optB88-vdW on rev-vdW-DF2 geometries run on pristine (110) face of NiAl, ordered monolayer of the sulfonic acid C6H6O3S (R-SO3H → RSO3* + ½ H2, R = phenyl) (remark: not checked against measurements; a small difference, which magnifies errors) finished: ΔE_rxn per additional molecule for a coverage change from 3.46 to 4.33 nm⁻² (exothermic if negative) = -1.0 eV
rev-vdW-DF2 run on pristine (110) face of RuO2, ordered monolayer of the phosphonic acid C8H19O3P (R-PO(OH)2 → RPO3H* + H*, R = octyl, H* on a surface anion) (remark: not checked against measurements; r2SCAN+rVV10's magnetism here may be an artefact; a small difference, which magnifies errors; at one density or more, without spin, though the layer may be magnetic) finished: ΔE_rxn per additional molecule for a coverage change from 2.55 to 3.40 nm⁻² (exothermic if negative) = -2.1 eV
optB88-vdW on rev-vdW-DF2 geometries run on bare RuAl(110), ordered monolayer of the thiol C7H8S (R-SH → RS* + ½ H2, R = benzyl) (remark: not checked against measurements; r2SCAN+rVV10's magnetism here may be an artefact; a small difference, which magnifies errors; at one density or more, a ring has leant over, and binds through its carbons) finished: ΔE_rxn per additional molecule for a coverage change from 3.19 to 3.99 nm⁻² (exothermic if negative) = -2.2 eV